Simulation summary

## BaAcInS4 (space group #11)
r2SCAN+rVV10 results
per-atom electron population of the occupied Ac(5f) states: 0.5
centroid of the occupied Ac 5f PDOS (E_VBM = 0): -2.82 eV
per-atom electron population of the occupied S(3p) states: 4.8
centroid of the occupied S 3p PDOS (E_VBM = 0): -1.90 eV